Q: What does DFT-r2SCAN give for a Zn atom (bonded to 6 O; 3.52 Å from the defect) at an O vacancy holding two H (charge 0; as two H on metals; the missing O was bonded to 1 In and 2 Zn; nearest metals Zn at 2.0 Å, In at 2.0 Å, Zn at 2.3 Å, In at 3.2 Å and Ga at 3.5 Å) in amorphous 3:1:2 indium-gallium-zinc oxide (remark: not checked against measurements; a learned potential made the glass; with the core hole its sign may differ)?
A: The Zn 1s binding energy shift in the initial-state approximation, relative to the Zn mean in the pristine film is -0.23 eV and the initial-state Zn 1s core-level binding energy shift relative to the same atom in the defect-free structure is 0.10 eV.

Q: What does r²SCAN+rVV10 give for a 3-atom zinc nucleus on the surface of monolayer WS2 (without surface reaction) (remark: this method missed its lab check; the heaped form may be barely stable, or a saddle)?
A: The heaped or upright form energy, taken relative to the flat-lying form is 0.76 eV.

Task: estimate the r²SCAN on r²SCAN+rVV10 geometries result for the adsorbed product of the step Hf(NMe2)4 → Hf(NMe2)3* + NMe2* on beta-Ga2O3 (010) (clean surface) (adsorption density 0.73 nm⁻²) (remark: the surface is metastable, as it has a lower form; the product may have lower forms).
Answer: ΔVL on adsorption with respect to the adsorbate-free substrate -1.55 eV

Q: What does rev-vdW-DF2//r²SCAN+rVV10 give for the etch step (*O)3Si(OH) + HF(g) + H2O(g) → (*O)2SiF(OH) + *OH + H2O(g) (HF breaking the Si-O back bond, with H2O as the proton's relay) on α-SiO2 (quartz) (10-10) with 7.6 vicinal Si–OH per nm² (cell area 1.31 nm²) (remark: not checked against measurements)?
A: The energy of co-adsorption of both molecules prior to reaction (exothermic negative) is -1.35 eV, the net energy change from isolated reactants to isolated products is 0.38 eV, the reaction energy from separated reactants to separated products at the most favorable site found is -0.36 eV and the reaction energy before product desorption (relative to isolated reactants) is -0.07 eV.

Q: What does DFT-PBEsol give for an isolated Fe adatom on Nb(110) (remark: the same calculation in r2SCAN+rVV10 missed its lab check on barriers; functionals disagree on its spin)?
A: The lowest hopping diffusion barrier is 0.379 eV.

Q: What does r²SCAN+rVV10 give for interstitial O near the interface of amorphous HfO2 on monolayer MoS2 (0.1 Å into the monolayer MoS2 from interface 1, bonded to 1 S at charge 0, bonded to 1 H + 1 Hf at charge -2) (remark: one site in one model; the defect moves or rebonds away from this site; the same calculation in HSE06 missed its lab check)?
A: The effective correlation energy U (negative for negative-U behavior), charge state -1 is -1.01 eV.

Task: estimate the RPBE result for Al on the W site at the (112)[1-10] symmetric tilt grain boundary in C11b WSi2 (one impurity atom per 0.82 nm²) (remark: not checked against measurements).
Answer: solute segregation energy to the energetically preferred site from a substitutional site in bulk WSi2 (negative if bound) -1.29 eV

Task: estimate the G0W0@ωB97X-D3(BJ)//ωB97X-D3(BJ) result for gaseous InMe2(AsH3) (name: (arsine)dimethylindium) (remark: not checked against measurements).
Answer: ionization energy of occupied level 13, counted from the highest, degenerate levels grouped 23.2 eV and ionization energy of occupied level 14, counted from the highest, degenerate levels grouped 23.4 eV

Task: estimate the HSE06 on r²SCAN+rVV10 geometries result for ZrO2 + 12.5 at.% Y (cation basis), orthorhombic Pbca, antipolar, with 3.12% of O sites empty to balance the dopant charge (coherent with the (001) plane of the polar phase at 0% biaxial strain, in its own most stable orientation, one SQS supercell (Zr28Y4O62)) (remark: not checked against measurements; a more distorted form of the stress-free polar phase is lower).
Answer: ΔE_HOMO relative to the polar Pca2_1 film, aligned at the anions -0.08 eV and anion-aligned conduction band edge, with the polar Pca21 film's conduction band edge as zero 0.21 eV

Task: estimate the r²SCAN+rVV10 result for SnS-type Sn2STe monolayer, SnS side up and SnTe side down (optimized from a polar starting geometry) (remark: not checked against measurements).
Answer: valence band edge with respect to the vacuum above, at 0.82 of the distance from Γ to X -4.350 eV and CBM at 0.89 of Γ→Y vs. vacuum (top surface) -3.291 eV

Task: estimate the PBE0-D3(BJ)//ωB97X-D3(BJ) result for the reaction VCl4(g) + SiHCl3(g) → V(SiCl3)Cl3(g) + HCl(g) (remark: not checked against measurements; spin-contaminated).
Answer: ΔH‡(298 K) relative to separated reactants on the doublet surface 157.1 kJ/mol

Task: estimate the r²SCAN+rVV10 result for yttrium-doped tetragonal Hf0.75Zr0.25O2 (space group P42/nmc) with Y on 12.5% of its cation sites and compensating vacancies on 3.12% of its O sites (0 GPa, Hf21Zr7Y4O62 quasirandom supercell, single configuration).
Answer: ECN of O 3.5 and mean bond length of oxygen atoms 2.165 Å

Task: estimate the binary-encounter-Bethe (BEB) theory on Hartree-Fock orbitals with an ωB97M-V threshold result for gaseous Zr(NCO)(NMe2)3 (name: tris(dimethylamido)(isocyanato)zirconium) (remark: not checked against measurements).
Answer: rate coefficient for ionization by electron impact (Maxwell–Boltzmann distribution, k_BT_e = 2 eV) 1.2e-15 m³/s, rate coefficient for ionization by electron impact (Maxwell–Boltzmann distribution, k_BT_e = 3 eV) 7.5e-15 m³/s, rate coefficient for ionization by electron impact (Maxwell–Boltzmann distribution, k_BT_e = 5 eV) 4.2e-14 m³/s and rate coefficient for ionization by electron impact (Maxwell–Boltzmann distribution, k_BT_e = 10 eV) 2.1e-13 m³/s

Q: What does DFT-HSE06 give for C at an interstitial site in BiSbTe3 (P2/m) (chemically ordered alloy) (remark: this charge state isn't settled)?
A: The d_min(C–Sb), q = +4 is 2.18 Å, the d_min(C–Te), q = +3 is 2.07 Å and the d_min(C–Te), q = -2 is 2.11 Å.

Task: estimate the DFT-HSE06 result for N on the Se site adjacent to P on the Se site in 2H-tungsten(IV) selenide (2H polytype, at the measured lattice, charge 0, C1 symmetry, local vibrational mode: the highest of 7).
Answer: harmonic frequency ω 619 1/cm

Q: What does DFT-r2SCAN give for an O atom (bonded to 2 In and 2 Zn; to 3 In and 2 Zn without the defect; 3.39 Å from the defect) at an O vacancy with two H 4.1 and 4.2 Å away (charge 0; as two H on metals; the missing O was bonded to 4 In; the metals nearest to the vacant site are In at 2.3 Å, In at 2.6 Å, In at 2.6 Å, In at 2.8 Å and Zn at 3.0 Å) in non-crystalline In-Zn oxide of metal composition In:Zn = 1:2 (remark: such values missed their lab check; a learned potential made the glass)?
A: The ¹⁷O NMR quadrupolar coupling parameter C_Q is 1.38 MHz and the EFG asymmetry parameter η is 0.89.

Q: What does LDA on r²SCAN+rVV10 geometries give for a free-standing (001) film of 6 cation layers cut from brookite (Pbca) TiO2 (indexed on a 9.2 × 5.4 × 5.1 Å cell, with 1 × (O replaced by 2 Cl) on each face per 50 Å² cell) (remark: not checked against measurements)?
A: The E_surf (mean of both faces, relative to the crystal and free HCl and H2O at 0 K) is 0.7 J/m², the ΔE per O → 2 Cl exchange vs. the bare slab (HCl in, H2O out, negative if favorable) is -1.823 eV and the absolute electrostatic potential energy difference between the vacuum regions on either side of the slab is 0.00 eV.

Task: estimate the DFT-HSE06 result for a Si monovacancy near the interface between SiO2 and Si(111) (on the Si side, 3.8 Å from interface 2, site with 4 Si nearest neighbors, Fermi level at the Si valence band maximum, Si reservoir) (remark: one site in one model; the defect moves or rebonds away from this site; not checked against measurements).
Answer: formation energy, charge state +2 3.03 eV

Task: estimate the r²SCAN ΔSCF on r²SCAN+rVV10 geometries result for a surface Si atom (bonded to 2 Si, and to O and Ru of the adsorbate; 2.4 Å below the adsorbate-free surface's top heavy atom) beside reacted RuO4 (split into ORu (on Si) and 3 × O (on Si)) on NH2/H-terminated Si(100)-(2×1) (one of each per dimer, all NH2 on the same side of the dimer row) (adsorption density 0.85 nm⁻²) (remark: its lab check passed, but had no case like this; other products may be lower).
Answer: EB(Si 2p3/2) (adsorbate-free surface E_vac = 0, calibrated to one experimental line) 104.03 eV, Si 2p3/2 relative binding energy (substrate line set to zero) 0.78 eV, ΔBE_initial(Si 2p3/2) vs. substrate peak 0.58 eV and ΔBE_final(Si 2p3/2) vs. substrate peak 0.20 eV

Task: estimate the DFT-HSE06 result for H at an interstitial site in orthorhombic diantimony triselenide (Pnma) (remark: a lower state may be missing).
Answer: highest stable charge state 1 e and lowest stable defect charge state -1 e

Task: estimate the r²SCAN+rVV10//rev-vdW-DF2 result for the reaction Al(dmap)(CH3)* → Al(CH3)* + dmap* on Al/Cu-terminated η2-CuAl(001) (axes b < c < a) (dmap: 1-dimethylamino-2-propoxide) (remark: this method puts whole depositions too far uphill).
Answer: surface reaction energy ΔE, each adsorbate in its own cell 0.59 eV

Q: What does r²SCAN ΔSCF on r²SCAN+rVV10 geometries give for a Cu atom (in C5H7CuO2; bonded to 2 O, and to 3 Rh of the surface) of the adsorbed product of the step Cu(acac)2 → Cu(acac)* + acac* on pristine rhodium (111) substrate (adsorption density 1.01 nm⁻²) (remark: not checked against measurements; the product may have lower forms; less sure for a transition metal in a compound)?
A: The core-level Cu 2p3/2 binding-energy shift (relative to Cu bonded to 2 O and 2 C in gaseous Cu(hfac)(vtms), after adding the adsorbate-free surface's work function) is -3.00 eV, the initial-state part of the Cu 2p3/2 shift (relative to Cu bonded to 2 O and 2 C in gaseous Cu(hfac)(vtms), after adding the adsorbate-free surface's work function) is -0.17 eV and the final-state (screening) part of the Cu 2p3/2 shift (relative to Cu bonded to 2 O and 2 C in gaseous Cu(hfac)(vtms), after adding the adsorbate-free surface's work function) is -2.83 eV.

Task: estimate the HSE06 on r²SCAN+rVV10 geometries result for Mg/W co-substituted Pca2₁ Hf0.5Zr0.5O2 (Mg on 3.12% of cation sites, W on 3.12% of cation sites) (zero stress, single Hf15Zr15MgWO64 SQS, homogeneous polarization switching via Pbcm, O ions crossing the cation planes) (remark: not checked against measurements).
Answer: ΔEsw (switching barrier) 177.8 meV per formula unit

Q: What does HSE06 on r²SCAN geometries give for an O atom (bonded to 3 In and 1 Ga; 2.99 Å from the defect) at interstitial H (charge -1; as H on metal; nearest metals In at 1.8 Å, In at 1.9 Å, Ga at 2.9 Å, Ga at 3.0 Å and Ga at 3.1 Å) in amorphous 3:2:1 indium-gallium-zinc oxide (remark: such values missed their lab check; a learned potential made the glass; usually not the lowest form at this charge; includes a lasting rearrangement of the glass)?
A: The ¹⁷O NMR quadrupolar coupling parameter C_Q is -2.14 MHz.